Calculated properties

Calculations on Co$_3$PtNi$_2$ (space group P3m1) with PBEsol+DMFT yield a max. long-lived d moment (PM state) of 1.308 μB, a largest unscreened (instantaneous) d-shell local moment of 1.786 μB and a QP mass enhancement of 2.872.